copper (Fm-3m, no. 225), (111) cleavage through a layer of interstitial He, He at the cleaved surface after relaxation, He areal density 4.52 nm⁻², i.e. 1 per 4 in-plane primitive cells, uncharged cell, interlayer spacing 2.06 Å at the cut; r2SCAN; work function (of the face with He) 4.81 eV
ruthenium (P6_3/mmc, no. 194), (0001) cleavage through a layer of substitutional Mg on Ru sites, Mg at the cleaved surface after relaxation, Mg areal density 3.95 nm⁻², i.e. 1 per 4 in-plane primitive cells, uncharged cell, interlayer spacing 2.13 Å at the cut; r2SCAN; work function (of the face with Mg) 4.45 eV